monoclinic gallium(III) sulfide in Cc, Al-for-Ga substitution (site 1 of 2), 1 of 16 replaced by DFT (PBEsol) → energy of substitution -0.90 eV
MgZrGe<sub>2</sub>O<sub>7</sub> in C2, neutral O self-interstitial, calculated in a cell of 33 atoms by DFT (r2SCAN) → total magnetic moment per cell 2 μ_B, highest spin moment of any atom 1.316 μ_B
Co<sub>3</sub>Ni in R-3m, (11-20) surface plane, thickness t = 7.3 Å by vdW-DF-C09 → DOS near E<sub>F</sub> (about ±0.2 eV) 1.190 states/eV per atom, electron spin polarization in an energy window around E<sub>F</sub> -77.68 %, highest spin moment of any atom 1.853 μ_B
Cu<sub>2</sub>ZnGaTe<sub>4</sub> in I-42m, Co-for-Cu substitution, 1 of 8 replaced by hybrid DFT (HSE06) (remark: doubtful: the k-mesh, or the interpolation on it, may be too coarse) → total magnetic moment per cell 2.131 μ_B
PtAgF4 in Fmmm by DFT (r2SCAN) → DOS near E<sub>F</sub> (about ±0.4 eV) 1.025 states/eV per atom
Zr<sub>14</sub>VNi<sub>12</sub>Al<sub>3</sub> in P4/m by HISS → DOS near E<sub>F</sub> (about ±0.4 eV) 0.480 states/eV per atom, electron spin polarization in an energy window around E<sub>F</sub> 2.64 %, highest spin moment of any atom 2.870 μ_B
In<sub>3</sub>GaAlSb<sub>5</sub> in Imm2, (100) surface plane, thickness t = 6.8 Å by DFT (PBEsol) → specific surface energy 0.52 J/m2
MgCr6P4 in P-6m2 by hybrid DFT (HSE06) → DOS near E<sub>F</sub> (about ±0.4 eV) 0.331 states/eV per atom, electron spin polarization in an energy window around E<sub>F</sub> -2.60 %, highest spin moment of any atom 1.879 μ_B
Pt2Ni in I4/mmm, (001) surface, 11.0 Å film by rVV10 → work function Φ 5.77 eV
Pd3Tl2S2 in R-3m by TM → DOS near E<sub>F</sub> (about ±0.4 eV) 0.521 states/eV per atom
RhAsTe in Pca21, (100) surface, 9.2 Å film by GW (G₀W₀@r2SCAN) (remark: doubtful) → calculated minimum vertical band gap 0.745 eV
Sc3Pt2Ag3 in P-62m, (10-10) surface, 18.8 Å film by r2SCAN+SOC → DOS near E<sub>F</sub> (about ±0.2 eV) 0.635 states/eV per atom